{"compound": "a-InGaZnO4 cooled at a rate of 3 × 10¹² K/s", "system": "Zn atom (bonded to 4 O at 1.93 to 2.13 Å) (the higher in coupling of 2 such), quenched, defect-free, sample ID 2", "method": "HSE06 on r2SCAN geometries", "remark": "such values missed their lab check; a learned potential made the glass", "quadrupole coupling C_Q of ⁶⁷Zn [MHz]": 24.7}